Computed values

| Compound | Space group | System | Functional | r2SCAN superconducting transition temperature at a doping of 0.05 electrons per atom [K] | T$_{c}$ (anisotropic, r2SCAN, 0.05 e⁻/atom doping) [K] | e-ph coupling parameter for 0.05 excess electrons per atom using the r²SCAN functional | Logarithmic average phonon frequency ω$_{log}$ at a doping of 0.05 electrons per atom in r2SCAN [meV] |
|---|---|---|---|---|---|---|---|
| dysprosium bismuth oxide (DyBiO$_{3}$) | R3c, #161 | carriers: electrons, per-atom: 0.05 | r²SCAN | 12.1 | 11.8 | 1.59 | 7.8 |
| calcium cadmium tantalum nitride (CaCdTaN$_{3}$) | Cc, #9 | carriers: electrons, per-atom: 0.05 | r²SCAN | 1.9 | 1.7 | 0.55 | 12.4 |
| Zn2SnGeP4 | I-4 | carriers: electrons, per-atom: 0.05 | r²SCAN | 5.2 | 5.4 | 0.67 | 16.5 |
| SbSiTe₃ | C2/m, No. 12 | carriers: electrons, per-atom: 0.05 | r²SCAN | 5.6 | 5.8 | 0.92 | 7.9 |
| calcium cadmium arsenide (Ca$_{2}$CdAs$_{2}$) | Cmc2$_{1}$, #36 | carriers: electrons, per-atom: 0.05 | r²SCAN | 2.8 | 3.4 | 0.61 | 11.1 |
| intermetallic RuOsAl$_{6}$ | Cmmm, #65 | carriers: electrons, per-atom: 0.05 | r²SCAN | 12.1 | 12.3 | 0.96 | 16.0 |